Calculated properties

We ran HSEsol on AuCu₂SbS₄ [I4̄2m, no. 121] (uniaxial strain ε = -2% along [001]) (remark: doubtful) and found that its computed band gap is 0.46 eV.